| formula | symmetry | case | method | remark | local moment on the Mn atom (charge +3, in its PAW sphere) [μB] | local moment on the Mn atom (charge 0, in its PAW sphere) [μB] | local moment on the Mn atom (charge -2, in its PAW sphere) [μB] |
|---|---|---|---|---|---|---|---|
| GaAl7N8 | Cm | Mn_i, an ordered alloy | DFT-r2SCAN | a lower state may be missing | 1.79 | 2.66 | 2.74 |